First-principles data

We ran AM05 on tetragonal CrNi5Cu2 in I4/mmm (remark: doubtful: it includes the strain energy of another functional's geometry) and found that its ΔE_f is 0.0 eV per atom.

We ran PBEsol on Cu3Al in P63/mmc (-1.5% biaxial strain in the (10-10) plane) and found that its D(E) averaged from about 0.2 eV below to about 0.2 eV above E_F is 0.308 states/eV per atom, its ΔE vs. the undeformed cell is 4.129 meV per atom and its half-trace of the in-plane stress tensor (compression negative) is -3.832 GPa.